Si: the Si(001) surface with 2 B, 1 P and 2 H added, and 2 Si removed, structure 791971 | PBEsol | energy difference ΔE with respect to the starting configuration -2.66 eV